Calculated properties

Formula, Space group, System, Functional, Energy in BEEF-vdW above the lower structure in its try's report [meV per atom]
titanium monohydride, Fm-3m, compare: structure, BEEF-vdW against the same structure, 46
Sr2Sn, Fm-3m, compare: structure, BEEF-vdW against the same structure, 32
calcium metaborate-I, -, compare: structure, BEEF-vdW against the same structure, -11